PBE0-D3(BJ)//ωB97X-D3(BJ) predicts that gaseous BH3(thf) (name: trihydrido(tetrahydrofuran)boron) (remark: not checked against measurements) has a vertical ionisation energy (VIE) of 9.98 eV and a first adiabatic ionization energy of 8.39 eV.

r2SCAN-D4//ωB97X-D3(BJ) predicts that the gas-phase dissociative ionization e⁻ + RuMeCl → RuMe⁺ + Cl + 2 e⁻ (remark: not checked against measurements; a ground state's spin is unsure) has a thermochemical threshold Eth(0 K) of 11.28 eV.

CCSD(T)//ωB97X-D3(BJ) predicts that the SOF2⁺ + F + 2e⁻ channel in electron ionization of gaseous SOF3 (remark: not checked against measurements) has a thermochemical threshold Eth(0 K) of 13.04 eV.

r2SCAN on r2SCAN+rVV10 geometries gives a C atom (in a molecule with no bond to the surface; bonded to 3 H and C; one of 2 alike) of intact adsorbed acetylacetone (enol) on hydroxylated alpha-phase Al2O3 (0001) with 15.3 × 10¹⁴ bridging OH groups per cm² (surface concentration Γ = 0.73 nm⁻²) a Bader atomic charge q(C) in the electronic ground state of -0.06 e, a QTAIM charge of C in the presence of the core hole, including the hole's charge of -1.14 e, an adsorbate's uptake of Bader electrons in response to core ionisation (overstates the charge transfer) of 0.07 and a spread of initial-state C 1s binding-energy shifts over like sites (maximum minus minimum) of 0.27 eV.

optB88-vdW//rev-vdW-DF2 predicts that Co(iPr-amd)2 adsorbed on Si-terminated CoSi2(111) precovered with 16.1 Si per nm² (1.49 nm² cell, iPr-amd: N,N'-diisopropylacetamidinate) (remark: the same calculation in rev-vdW-DF2 missed its lab check on clean surfaces; it binds differently on the clean surface) has a change in E_ads with respect to the pristine surface (positive = less strongly bound) of 0.95 eV.

transition-state theory on r2SCAN+rVV10 (no better than guessing on published processes) gives the initial uptake of MoCl5 after the inhibitor thiophene (100 Pa; a full layer wherever it stays) on bare TiN(100) versus amorphous SiO2 with 4.1 OH per nm² (precursor supplied at 10 Pa) (remark: this method missed its lab check on sticking probabilities; first steps on ideal surfaces, not a film's selectivity; one patch of a glass that a learned potential made; the slab has a lower form; this approach missed its lab check on selectivity; uptake on SiO2 may be too low; uptake on TiN(100) is rough) a log10(rate on TiN(100) / rate on SiO2) at 250 °C of 1.0, a log10(rate on TiN(100) / rate on SiO2) at 400 °C of 1.8 and a log10(rate on TiN(100) / rate on SiO2) at 550 °C of 2.2.

LAK on r2SCAN geometries gives an H atom (neighbours Ga at 1.61 Å (which has 3 O), Zn at 1.74 Å (3 O); nearest O at 2.71 and 2.78 Å) at an O vacancy holding one H (charge -1; as H on metal; the missing O was bonded to 2 Ga and 1 Zn; nearest metals Zn at 1.7 Å, Ga at 1.7 Å, Ga at 2.9 Å, Ga at 3.5 Å and In at 3.8 Å) in low-density amorphous structure of InGaZnO4 at 4.75 grams per cubic centimetre (remark: such values missed their lab check, which had only other elements; a learned potential made the glass; metals trap two of the electrons, and in HSE06 such forms are almost never as stable as charge +1) a NQCC C_Q for ²H of 0.083 MHz and an EFG asymmetry parameter η of 0.24.

r2SCAN ΔSCF on r2SCAN+rVV10 geometries predicts that an O atom (bonded to H and O, and to Hf of the surface; donating an H bond to O) of intact adsorbed H2O2 on HfO2 (amorphous, 6.7 surface OH per nm²) (surface concentration Γ = 0.84 nm⁻²) (remark: its lab check passed, but had no case like this; one small patch, and a learned potential made the glass) has an initial-state O 1s chemical shift referenced to the substrate signal of 2.65 eV.

CCSD(T)//ωB97X-D3(BJ) predicts that the gas-phase abstraction NbI5 + SiH3 → NbI4 + SiH3I (remark: the same calculation in ωB97M-V missed its lab check on transition metals' reaction enthalpies) has a heat of reaction ΔH at 298 K of -177.2 kJ mol⁻¹.

rev-vdW-DF2 on r2SCAN+rVV10 geometries gives one CH4 molecule in a-Si:H with 10 at.% H (H12Si108 model) (at the minimum-energy site of one simulation cell, centre 2.09 Å from the closest atom of the guest-free glass, closest contact H···H = 2.06 Å) (remark: not checked against measurements; a learned potential made the glass) a binding energy of the dissolved species in the host (free gas as zero, negative if bound) of 0.24 eV.

DD-PBE0 on HSE06 geometries predicts that the complex formed by substitutional iron on the gallium site and the hydrogen interstitial in GaN (charge 0, spin 2, about Cs symmetry, nucleus: N with 3 Ga at 1.92 to 1.94 Å and 1 Fe at 1.94 Å, 1.94 Å from the atom with the most spin) has a ¹⁴N isotropic hyperfine coupling constant of 2.30 MHz, a ¹⁴N anisotropic hyperfine constant b (A∥ = a + 2b) of 0.55 MHz, a ¹⁴N NQCC of -1.26 MHz and a spin density integrated over the atom's Voronoi cell of 0.112 electrons.

r2SCAN-D4//ωB97X-D3(BJ) gives the gas-phase dissociation SiH3(iPr) → SiH3 + iPr (remark: not checked against measurements) a BDE at 0 K of 3.05 eV.

r2SCAN-D4//ωB97X-D3(BJ) gives dissociative electron ionisation of an isolated SiCl3(SH) molecule into SiCl3⁺, neutral SH and 2 outgoing electrons (remark: not checked against measurements) a thermochemical threshold Eth(0 K) of 11.59 eV.

HSE06 hybrid DFT predicts that silver on a lattice site in Si (charge -1, spin 1, about C3v symmetry, nucleus: Si with 4 Si at 2.35 to 2.36 Å, 6.02 Å from the atom with the most spin, mean of 3 alike) (remark: the ground state is unsure; the isotropic part lacks core polarization) has a ²⁹Si isotropic hyperfine coupling constant of -7.48 MHz and an axial component b of the ²⁹Si hyperfine tensor (A∥ = a + 2b) of -1.38 MHz.

PBE0-D3(BJ)/SMD//B3LYP-D4 predicts that aqueous-phase scission of the silicon–oxygen bond in SiF3-OSiH3 (a molecular model for SiO2) by the HF2⁻ ion (associative pathway, 3 additional explicit waters, etchant concentration 1 mol/L) (remark: this method missed its lab check; rough, as its top isn't a saddle) has a Gibbs free energy barrier at 25 °C (largest rise from the reactants or any preceding minimum) of 30.4 kJ mol⁻¹ and a log10 of the per-bond transition state theory rate in s⁻¹ at 25 °C in 1 M etchant of 7.5.

RPBE//rev-vdW-DF2 predicts that the elementary step CCHCC* → CHC* + C2* on IrAl(110) with mixed Al/Ir termination (remark: not checked against measurements) has a reaction energy with each species adsorbed separately of -0.03 eV.

PBE0-D3(BJ)//ωB97X-D3(BJ) predicts that the gas-phase dissociative ionization e⁻ + SiH3(nPr) → SiH2(nPr)⁺ + H + 2 e⁻ (remark: not checked against measurements) has a thermochemical threshold Eth(0 K) of 10.67 eV.

PBE0-D3(BJ) predicts that gaseous GeH3(OEt) has a dipole moment of 1.07 D, a HOMO eigenvalue of -7.69 eV, a computed E_LUMO − E_HOMO of 7.48 eV, a zero-point correction of 245.4 kJ mol⁻¹, a S°(298 K) of 335 J/(mol K) and a strongest IR band position (harmonic) of 2128 cm⁻¹.

r2SCAN + Landauer transport predicts that the Os2Al3-type Ru2Al3(110) / 4 atomic planes of hcp Ru(0001) / Os2Al3-type Ru2Al3(110) junction (stacking sequence from the bottom, 3:15:3 surface-cell match, coherency strain at most 2.3%, relative azimuthal rotation of close-packed rows between neighbours 25° then 25°) (remark: this method missed its lab check on sharp joins of pure metals; an idealized interface) has an areal resistance of 3.30 fΩ m², a R̄ of 62.9 % and a G/A (Landauer) of 0.1908 ×10¹⁵ S/m².

scalar-relativistic r2SCAN predicts that an isolated neutral He–Ni atom pair (lowest-energy electronic solution found, head-on encounter, energy as ECM) (remark: not checked against measurements) has an internuclear separation at closest approach for E = 1000 eV of 0.2213 Å and an internuclear separation at closest approach for E = 3000 eV of 0.1218 Å.

ωB97M(2)//PBE0-D3(BJ) gives the gas-phase reaction CH3C(CH2)OH → CH3CCH + H2O (remark: the same calculation in ωB97M-V missed its lab check on main-group barriers) an Eyring activation enthalpy at 298 K (single step) of 330.8 kJ mol⁻¹.

scalar-relativistic PBE0 predicts that an isolated neutral Kr–Sb atom pair (zero of energy at infinitely separated atoms, lowest electronic state obtained) (remark: not checked against measurements) has a pair interaction energy at an interatomic distance of 0.3 Å of 10817.9 eV, a pair interaction energy at an interatomic distance of 0.35 Å of 7388.4 eV, a pair interaction energy at an interatomic distance of 0.4 Å of 5172.2 eV, a pair interaction energy at an interatomic distance of 0.45 Å of 3653.7 eV, a pair interaction energy at an interatomic distance of 0.5 Å of 2666.4 eV and a pair interaction energy at an interatomic distance of 0.6 Å of 1533.0 eV.

harmonic transition-state theory on optB88-vdW//rev-vdW-DF2 predicts that the reaction Co(CH3CH(CH3)NCHCHNC(CH3)CH3)(iPr-dad)* → Co(iPr-dad)* + CH3CH(CH3)NCHCHNC(CH3)CH3* on Al/Co-terminated CoAl(110) (iPr-dad: 1,4-diisopropyl-1,4-diazabutadiene) (remark: the same calculation in rev-vdW-DF2 missed its lab check on barriers; the barrier may be far too high, as the path may not begin at the reactant's lowest pose) has a 300 °C reverse rate constant per site at unit coverages, log10(k/s⁻¹) of -1.6.

transition-state theory on ωB97M-V//r2SCAN+rVV10 predicts that the reaction O-H* + Hf(NMe2)4 → O-Hf(NMe2)3* + HNMe2 (Hf(NMe2)4 = tetrakis(dimethylamido)hafnium) at a full inhibitor layer of (dimethylamino)trimethylsilane (bound by SiMe3(NMe2) + H* → SiC3H9* + C2H7N; 3.9 per nm²) on a-Ta2O5 with an OH site density of 4.7 sites/nm² (10 Pa gas pressure, 1.27 nm² cell) (remark: not checked against measurements; from a constrained structure, not a true saddle; one patch of a glass that a learned potential made; the slab has a lower form; with estimated vibrations) has a log10 of the rate constant from the adsorbed state in s⁻¹ at 250 °C of -42.2.

r2SCAN-D4//ωB97X-D3(BJ) predicts that gaseous Ge(NH2)3 (name: triamidogermanium) (remark: not checked against measurements) has a vertical ionisation energy (VIE) of 7.14 eV, a first adiabatic ionization energy of 6.21 eV, an EA (vertical) of 0.64 eV, an adiabatic EA of 1.36 eV and an anion vertical detachment energy of 1.79 eV.

harmonic transition-state theory on optB88-vdW//rev-vdW-DF2 predicts that the CH3N(CH3)CH2CHN(CH3)CH3* + O* → CH3N(CH3)CH2CN(CH3)CH3* + OH* step on the (111) surface of Ni (remark: the same calculation in rev-vdW-DF2 missed its lab check on barriers) has a log10 of the forward reaction rate per site in s⁻¹ at unit coverages and 200 °C of 0.5, a log10 of the forward reaction rate per site in s⁻¹ at unit coverages and 300 °C of 2.8, a log10 of the forward reaction rate per site in s⁻¹ at unit coverages and 400 °C of 4.4 and a 300 °C reverse rate constant per site at unit coverages, log10(k/s⁻¹) of 2.1.

PBE0-D3(BJ)//ωB97X-D3(BJ) gives the gas-phase dissociation MoO2(OEt) → MoO(OEt) + O (remark: not checked against measurements) a BDE at 0 K of 6.14 eV.

r2SCAN meta-GGA gives an O vacancy holding one H (charge 0; as H on metal; the missing O was bonded to 1 In and 3 Ga; nearest metals Ga at 1.7 Å, In at 2.2 Å, Ga at 2.3 Å, Ga at 2.4 Å and Ga at 3.0 Å) in a-In–Ga–Zn–O with cation ratio In:Ga:Zn = 1:3:2 (remark: not checked against measurements; a learned potential made the glass; this form is never the stable one in HSE06) an overall ESR hyperfine broadening from In, Ga and H nuclei (standard deviation σ) of 173.4 mT, a residual In, Ga and H hyperfine-induced ESR width without the dominant nucleus (SD of the full spectrum about its centre) of 62.7 mT and a spin-density participation ratio normalised to a cell of about 170 atoms of 0.048.

r2SCAN meta-GGA gives slip by 1/3[1-100] on the (0001) plane in ZnO [P6_3mc] (glide set, 3% compressive strain normal to the slip plane, including the work done against the constant normal stress) (remark: not checked against measurements) an unstable stacking fault energy γ_usf with relaxation only normal to the slip plane of 1193 mJ/m², a fraction of the full slip at which the generalized stacking fault energy peaks, relaxed only along the normal of 0.5, a peak restoring shear stress from the GSFE curve, normal-only relaxation of 20.78 GPa and a generalized stacking fault energy (GSFE) at the end of the slip path, relaxed only normal to the fault plane of 87.8 mJ/m².

a collision-limit estimate on ωB97M(2)//PBE0-D3(BJ) gives the gas-phase reaction InF3(CO) → InF3 + CO (remark: not checked against measurements) an upper-limit estimate of log10(k∞ / s⁻¹) at T = 200 °C of 11.2, an upper-limit estimate of log10(k∞ / s⁻¹) at T = 300 °C of 12.1 and an upper-limit estimate of log10(k∞ / s⁻¹) at T = 400 °C of 12.7.

binary-encounter-Bethe (BEB) theory on Hartree-Fock orbitals with an ωB97M-V threshold predicts that gaseous WHF3 (name: trifluorohydridotungsten) (remark: not checked against measurements; Hartree-Fock's electronic state may differ from DFT's) has a peak electron-impact total ionization cross section (TICS) of 7.49 Å² and an electron ionization (EI) cross-section peak energy of 104 eV.

ωB97M(2)//PBE0-D3(BJ) gives the gas-phase reaction GaMe2(vinyl) → GaHMe2 + C2H2 (remark: not checked against measurements) a one-step enthalpy of the transition state relative to the reactants at 298 K of 214.9 kJ mol⁻¹.